compound; symmetry; system; method; result; experiment
LiBaN; #131; -; r2SCAN meta-GGA; "density 4.25 g/cm³; crystal binding energy relative to isolated atoms 3.29 eV atom⁻¹"; -
β-pentalithium aluminate; -; -; r2SCAN meta-GGA; "density 2.27 g/cm³; decomposition energy (negative if stable) 5 meV atom⁻¹; crystal binding energy relative to isolated atoms 4.67 eV atom⁻¹"; Li5AlO4 (phase not stated): density 2.22 g/cm³
KUO3; Pm-3m; -; DFT (PBE); "density 6.65 g/cm³; decomposition energy (negative if stable) -65 meV atom⁻¹; crystal binding energy relative to isolated atoms 6.20 eV atom⁻¹"; -
NaNbF6 (sodium hexafluoroniobate); #102; -; DFT (PBE); "density 2.64 g/cm³; decomposition energy (negative if stable) 27 meV atom⁻¹; crystal binding energy relative to isolated atoms 5.00 eV atom⁻¹"; -
CuInBr4; #82; -; DFT (PBE); "density 3.76 g/cm³; decomposition energy (negative if stable) -12 meV atom⁻¹; crystal binding energy relative to isolated atoms 2.54 eV atom⁻¹"; -
Sc5Rh2Cd5; #216; treated as non-magnetic; r2SCAN meta-GGA; "density 6.55 g/cm³; crystal binding energy relative to isolated atoms 3.51 eV atom⁻¹; N(EF) 0.684 per eV per atom"; -
TlHg4F5; P4/nmm; -; r2SCAN+rVV10; "density 10.04 g/cm³; decomposition energy (negative if stable) 5 meV atom⁻¹; crystal binding energy relative to isolated atoms 2.45 eV atom⁻¹"; -
CsMnCl3 (cesium manganese chloride); #194; -; r2SCAN+rVV10; "density 3.56 g/cm³; decomposition energy (negative if stable) -21 meV atom⁻¹; crystal binding energy relative to isolated atoms 3.66 eV atom⁻¹"; CsMnCl3 (CsMnCl3 I (rhombohedral, 9-layer), R-3m): density 3.49 g/cm³ (X-ray density)
TbB2C; #55; -; DFT (PBE); "density 7.34 g/cm³; decomposition energy (negative if stable) -13 meV atom⁻¹; N(EF) 0.21 per eV per atom"; -
MnP-type PdSn; -; -; r2SCAN meta-GGA; "density 9.60 g/cm³; decomposition energy (negative if stable) -45 meV atom⁻¹; crystal binding energy relative to isolated atoms 4.19 eV atom⁻¹; N(EF) 0.25 per eV per atom"; -
NiMnF6; #148; -; PBE+U; density 3.76 g/cm³; -
Sr2Fe2O5; #139; -; r2SCAN+U; density 3.48 g/cm³; -
Ra3BiO3Br3; #62; -; r2SCAN+rVV10; "density 6.64 g/cm³; decomposition energy (negative if stable) -37 meV atom⁻¹; crystal binding energy relative to isolated atoms 4.47 eV atom⁻¹"; -
Ca2CuFeO4; #74; -; r2SCAN+rVV10; "density 3.98 g/cm³; crystal binding energy relative to isolated atoms 5.27 eV atom⁻¹"; -
AgPbF8; P-1; -; r2SCAN meta-GGA; "density 5.33 g/cm³; decomposition energy (negative if stable) 48 meV atom⁻¹; crystal binding energy relative to isolated atoms 2.72 eV atom⁻¹"; -
HoAu3; #221; -; DFT (PBE); "density 15.36 g/cm³; N(EF) 0.49 per eV per atom"; -
Hg2PtF6; #148; -; r2SCAN+rVV10; "density 8.53 g/cm³; decomposition energy (negative if stable) 68 meV atom⁻¹; crystal binding energy relative to isolated atoms 2.91 eV atom⁻¹"; -
Pt3Hg2Zn; #123; treated as non-magnetic; r2SCAN meta-GGA; "density 17.71 g/cm³; crystal binding energy relative to isolated atoms 3.46 eV atom⁻¹; N(EF) 0.26 per eV per atom"; -
PbMn4O5; R-3m; -; r2SCAN+U; "density 6.95 g/cm³; decomposition energy (negative if stable) 107 meV atom⁻¹"; -
Cr2Ru2C; P63/mmc; -; r2SCAN meta-GGA; "density 9.43 g/cm³; decomposition energy (negative if stable) 112 meV atom⁻¹; crystal binding energy relative to isolated atoms 5.33 eV atom⁻¹; N(EF) 0.70 per eV per atom"; -
ZnGaAlTe4; #82; -; r2SCAN+rVV10; "density 5.30 g/cm³; decomposition energy (negative if stable) 8 meV atom⁻¹; crystal binding energy relative to isolated atoms 3.13 eV atom⁻¹"; -
V5Fe8Al3; #221; -; r2SCAN meta-GGA; "density 6.93 g/cm³; decomposition energy (negative if stable) 44 meV atom⁻¹; crystal binding energy relative to isolated atoms 4.65 eV atom⁻¹; N(EF) 0.48 per eV per atom"; -
K2CoFeO4; #17; -; r2SCAN+U; "density 3.49 g/cm³; decomposition energy (negative if stable) 11 meV atom⁻¹"; -
LaMoO3; #62; -; r2SCAN meta-GGA; "density 7.11 g/cm³; decomposition energy (negative if stable) 77 meV atom⁻¹; crystal binding energy relative to isolated atoms 6.43 eV atom⁻¹"; -
MgNi(OH)6; #146; -; r2SCAN+rVV10; "density 3.11 g/cm³; decomposition energy (negative if stable) 24 meV atom⁻¹; crystal binding energy relative to isolated atoms 4.02 eV atom⁻¹"; -
CdNi3O4; #223; -; r2SCAN meta-GGA; "density 7.33 g/cm³; decomposition energy (negative if stable) 145 meV atom⁻¹; crystal binding energy relative to isolated atoms 4.34 eV atom⁻¹"; -
K2Si3S7; P1; -; r2SCAN meta-GGA; "density 2.05 g/cm³; crystal binding energy relative to isolated atoms 4.05 eV atom⁻¹"; -
TiRuSn4; P6222; -; r2SCAN meta-GGA; "density 8.37 g/cm³; crystal binding energy relative to isolated atoms 4.19 eV atom⁻¹; N(EF) 0.562 per eV per atom"; -
cubic ruthenium diselenide; -; -; DFT (PBE); "density 7.97 g/cm³; decomposition energy (negative if stable) -262 meV atom⁻¹; crystal binding energy relative to isolated atoms 4.42 eV atom⁻¹"; density 8.25 g/cm³ (pyrite), cohesive energy 4.59 eV per atom (heats of formation)
Mn2O3 (manganese(III) oxide); #14; -; r2SCAN+U+rVV10; "density 5.04 g/cm³; decomposition energy (negative if stable) 65 meV atom⁻¹"; Mn2O3 (cubic, Ia-3): density 4.81 g/cm³
GdRu2AlC; #63; -; r2SCAN meta-GGA; "density 8.37 g/cm³; crystal binding energy relative to isolated atoms 6.02 eV atom⁻¹; N(EF) 0.80 per eV per atom"; -
cotunnite tantalum oxynitride; -; -; r2SCAN meta-GGA; "density 12.76 g/cm³; decomposition energy (negative if stable) 259 meV atom⁻¹; crystal binding energy relative to isolated atoms 7.12 eV atom⁻¹"; -